An O atom (neighbours Ga at 1.82 Å (which has 4 O), In at 2.10 Å (4 O), In at 2.11 Å (6 O)) in InGaZnO4 in the amorphous phase (defect-free quenched configuration #7, spectral broadening 1 eV, measured ZnO peak used as the energy calibration standard) was studied in r2SCAN with a full core hole (remark: not checked against measurements; a learned potential made the glass), where its peak cross-section of the O K-edge absorption (1st of 3 peaks) equals 0.92 Mb, its peak cross-section of the O K-edge absorption (2nd of 3 peaks) equals 0.99 Mb and its peak cross-section of the O K-edge absorption (3rd of 3 peaks) equals 0.33 Mb.